crystal & space group & functional & result \\
\hline
orthorhombic Li$_{2}$Sr$_{2}$Sn$_{3}$ & Cmcm & r2SCAN & volume 28.3 Å³ per atom \\
indium oxychloride/zirconium triselenide heterobilayer & - & r2SCAN+rVV10 with HSE06 band edges & electron barrier from the lower sheet into the upper 0.0901 eV \\